Calculated properties

evGW0 from r²SCAN gives Y2O2Se (space group P-3m1) a smallest direct gap from eigenvalue self-consistent GW0 of 4.13 eV. evGW0 from PBE gives Tl₂C₂O₅ (space group C2/c) a smallest direct gap from eigenvalue self-consistent GW0 of 5.71 eV. evGW0 from r²SCAN gives Li₂BeCl₄ (space group Fd-3m) a smallest direct gap from eigenvalue self-consistent GW0 of 9.31 eV. evGW0 from r²SCAN predicts that cubic antiperovskite lithium oxide chloride has a smallest direct gap from eigenvalue self-consistent GW0 of 8.24 eV. evGW0 from r²SCAN predicts that scandium oxide fluoride (space group Pca2₁) has a smallest direct gap from eigenvalue self-consistent GW0 of 8.02 eV. evGW0 from r²SCAN gives Na2Be2O3 (space group P21/c) a smallest direct gap from eigenvalue self-consistent GW0 of 8.19 eV. evGW0 from r²SCAN predicts that calcite-type ScBO3 (space group R-3c) has a smallest direct gap from eigenvalue self-consistent GW0 of 8.18 eV. evGW0 from PBE gives Ag₂MgF₄ (space group I4/mmm) a smallest direct gap from eigenvalue self-consistent GW0 of 5.22 eV. evGW0 from PBE predicts that cubic antiperovskite Na₃OI has a smallest direct gap from eigenvalue self-consistent GW0 of 4.44 eV. evGW0 from r²SCAN predicts that potassium hexachlorohafnate(IV) (space group Fm-3m) has a smallest direct gap from eigenvalue self-consistent GW0 of 7.43 eV. evGW0 from r²SCAN predicts that Sr₂AlVO₆ (space group Fm-3m) has a smallest direct gap from eigenvalue self-consistent GW0 of 3.29 eV. evGW0 from r²SCAN gives Ba(OH)₂·H₂O (space group Pmc2₁) a smallest direct gap from eigenvalue self-consistent GW0 of 7.91 eV.